{"formula": "BaPtSr", "sg": "I4mm, No. 107", "xc": "PBEsol", "volume [Å³ per atom]": 34.4}
{"formula": "L1₁-ordered CuPt", "case": "+3% equibiaxial strain in (11-20)", "xc": "LDA (VWN)", "calculated band gap [eV]": 0.00}